DFT results

* Th in Fm-3m, (110) surface, 10.5 Å film: r2SCAN mean distance to the nearest neighbour 3.480 Å, distance between the film's outermost nuclei 8.635 Å, shortest distance between two atoms 3.470 Å
* ilmenite magnesium metastannate, (112̄0)-oriented surface, thickness t = 5.3 Å: SevenNet-0+D3(BJ) (machine-learned potential) surface energy 1.5 J/m²